DFT results

formula, case, method, remark, ¹⁷O NMR quadrupolar coupling parameter C_Q [MHz]
amorphous oxide with a metal composition of In:Ga:Zn = 3:2:1, "O atom (bonded to 2 In and 1 Ga; 3.20 Å from the defect) at an O vacancy holding one H (charge -1; as H on metal; the missing O was bonded to 2 In and 1 Ga; nearest metals In at 1.9 Å, In at 2.1 Å, Ga at 2.4 Å, Ga at 3.3 Å and Ga at 3.4 Å)", LAK on r²SCAN geometries, "such values missed their lab check; a learned potential made the glass; it may ionize in a larger cell; metals trap two of the electrons, and in HSE06 such forms are almost never as stable as charge +1", 4.86